DFT-PBEsol run on RbLi2YCl6 (R-3) finished: calculated minimum direct band gap = 5.319 eV
DFT-r2SCAN run on TlHfSe2Cl (P21/m) finished: calculated minimum direct band gap = 1.382 eV
DFT-HSE06 run on Cd4ZnSe2Te3 (Imm2), (010) surface plane, 6.6 Å slab finished: calculated minimum direct band gap = 2.040 eV
DFT-PBEsol run on MgBeSn2As4 (I-4), (100) surface, 11.6 Å film finished: calculated minimum direct band gap = 0.655 eV
DFT (LDA) run on K2Sn3Te5 (C2/m), (100) surface, 13.6 Å film finished: calculated minimum direct band gap = 0.318 eV
DFT-HSE06 run on MgCdZnSe3 (P63mc), (10-10) surface plane, 10.8 Å slab finished: calculated minimum direct band gap = 2.501 eV
DFT-PBEsol run on Ba3NF3 (P21/m), (010) surface plane, 8.0 Å slab finished: calculated minimum direct band gap = 0.952 eV
HSEsol run on SrCaCr2O8 (I-4m2), (100) surface plane, 11.1 Å slab finished: calculated minimum direct band gap = 4.008 eV